Calculated properties

* GeSe in No. 2: rVV10 density of states N(E) averaged over approximately EF ± 0.4 eV 0.147 states/eV per atom, ω_max(Γ) of the simulation cell 267.3 1/cm
* La4Pt4SbP3 in No. 44: r2SCAN+SOC density of states N(E) averaged over approximately EF ± 0.4 eV 0.378 states/eV per atom
* Sn4Ge7Si in P3m1: BLYP density of states N(E) averaged over approximately EF ± 0.4 eV 0.181 states/eV per atom
* Pd4In3GaSn4 in P-43m: DFT (PBEsol) density of states N(E) averaged over approximately EF ± 0.4 eV 0.369 states/eV per atom, ω_max(Γ) of the simulation cell 180.2 1/cm, mixing energy relative to PdInSn and PdGaSn in the F-43m structure 4.538 meV atom⁻¹
* V10InGa in C2/m, -1% biaxial strain in the (100) plane: HSE06 hybrid DFT density of states N(E) averaged over approximately EF ± 0.4 eV 0.539 states/eV per atom, strain energy per atom 2.960 meV atom⁻¹, mean in-plane stress (negative in compression) -3.538 GPa
* Co2PtNiAlSi in No. 24, -0.5% biaxial strain in the (100) plane: HSE06 hybrid DFT density of states N(E) averaged over approximately EF ± 0.4 eV 0.493 states/eV per atom, strain energy per atom 0.608 meV atom⁻¹, mean in-plane stress (negative in compression) -1.493 GPa
* CoPtNi2N in P4/mmm: AM05 (remark: not the ground state) density of states N(E) averaged over approximately EF ± 0.4 eV 1.421 states/eV per atom, maximum spin magnetic moment on a single atom 1.317 μ_B
* TiMnGa2 in No. 123: r2SCAN meta-GGA density of states N(E) averaged over approximately EF ± 0.4 eV 0.583 states/eV per atom, spin polarization near the Fermi level -20.64 %, maximum spin magnetic moment on a single atom 3.548 μ_B
* Hf2ZrTi3N6 in No. 12, at 6 GPa: HSEsol+SOC density of states N(E) averaged over approximately EF ± 0.4 eV 0.299 states/eV per atom
* In2Ga4N3Sb3 in No. 156: r2SCAN+SOC density of states N(E) averaged over approximately EF ± 0.4 eV 0.157 states/eV per atom
* La2CoNiSe6 in No. 148: HSE06 hybrid DFT density of states N(E) averaged over approximately EF ± 0.4 eV 0.352 states/eV per atom
* Ag2Cu2Al5In3 in No. 42: vdW-DF2 density of states N(E) averaged over approximately EF ± 0.4 eV 0.375 states/eV per atom, mixing energy relative to AgCuIn4 and AgCuAl4 in the P4/mmm structure 79.30 meV atom⁻¹
* AgGeSiAs2P in No. 1: SG4 density of states N(E) averaged over approximately EF ± 0.4 eV 0.195 states/eV per atom, mixing energy relative to AgGeSiP3 and AgGeSiAs3 in the Cm structure 7.796 meV atom⁻¹
* Ni2Li in No. 164: r2SCAN meta-GGA density of states N(E) averaged over approximately EF ± 0.4 eV 0.930 states/eV per atom, spin polarization near the Fermi level -69.46 %, ω_max(Γ) of the simulation cell 570.0 1/cm, maximum spin magnetic moment on a single atom 0.668 μ_B
* HfTiZn2 in No. 123: DFT-LDA density of states N(E) averaged over approximately EF ± 0.4 eV 0.874 states/eV per atom
* Ba8Sb3As in No. 38: rVV10 density of states N(E) averaged over approximately EF ± 0.4 eV 0.698 states/eV per atom
* Ta8AlGaGe2 in No. 89: HSE12s density of states N(E) averaged over approximately EF ± 0.4 eV 0.449 states/eV per atom
* BaSrFe4P2As2 in Amm2: HSE06 hybrid DFT density of states N(E) averaged over approximately EF ± 0.4 eV 0.318 states/eV per atom, arithmetic mean of the Voigt and Reuss shear moduli 59.97 GPa, Young's modulus E in the Hill approximation 147.6 GPa, ω_max(Γ) of the simulation cell 432.8 1/cm, polycrystalline Poisson's ratio ν (Hill average) 0.231, polycrystalline longitudinal sound velocity 5.241 km/s
* Hf4TaNbC6 in No. 12: WC density of states N(E) averaged over approximately EF ± 0.4 eV 0.249 states/eV per atom
* Co5AlIn2 in No. 139: HSE06 hybrid DFT density of states N(E) averaged over approximately EF ± 0.4 eV 0.300 states/eV per atom, spin polarization near the Fermi level -35.00 %, maximum spin magnetic moment on a single atom 2.138 μ_B
* Zr3Ti2NbN6 in P3m1: r2SCAN+SOC density of states N(E) averaged over approximately EF ± 0.4 eV 0.382 states/eV per atom
* HfZrVN3 in P63mc: optB88-vdW density of states N(E) averaged over approximately EF ± 0.4 eV 0.357 states/eV per atom
* Ta2ZrTiSi2 in No. 12: DFT (PBEsol) density of states N(E) averaged over approximately EF ± 0.4 eV 0.617 states/eV per atom, ω_max(Γ) of the simulation cell 413.9 1/cm, mixing energy relative to TaTiSi and TaZrSi in the I4/mmm structure 1.013 meV atom⁻¹
* Ti2TaAl3 in P2/m: HSE12s+SOC density of states N(E) averaged over approximately EF ± 0.4 eV 0.505 states/eV per atom
* MoWTi2Si2Ge6 in No. 5: GAM (remark: doubtful: it relaxed to a cell whose proportions differ from the given one's by over 8%) density of states N(E) averaged over approximately EF ± 0.4 eV 0.463 states/eV per atom, mixing energy relative to WTiSiGe3 and MoTiSiGe3 in the C2 structure -0.365 meV atom⁻¹
* TiTaNb4N6 in No. 187: HSE06 hybrid DFT density of states N(E) averaged over approximately EF ± 0.4 eV 0.186 states/eV per atom
* Ca4TeSIBr in P2/m: r2SCAN meta-GGA density of states N(E) averaged over approximately EF ± 0.4 eV 0.463 states/eV per atom, ω_max(Γ) of the simulation cell 261.7 1/cm, mixing energy relative to Ca4TeSI2 and Ca4TeSBr2 in the P2/m structure 19.28 meV atom⁻¹
* GdCo2Si2 in I4/mmm: mBEEF density of states N(E) averaged over approximately EF ± 0.4 eV 0.426 states/eV per atom, maximum spin magnetic moment on a single atom 6.940 μ_B
* Co6ZnGaPb4 in No. 191: DFT-LDA density of states N(E) averaged over approximately EF ± 0.4 eV 1.233 states/eV per atom, spin polarization near the Fermi level -45.74 %, maximum spin magnetic moment on a single atom 0.774 μ_B
* HfCuAl2 in No. 12: r2SCAN meta-GGA density of states N(E) averaged over approximately EF ± 0.4 eV 0.352 states/eV per atom
* δ-AuSn in P63/mmc: DFT-LDA density of states N(E) averaged over approximately EF ± 0.4 eV 0.325 states/eV per atom
* TiNb2Ru3 in No. 123: r2SCAN+rVV10 density of states N(E) averaged over approximately EF ± 0.4 eV 0.840 states/eV per atom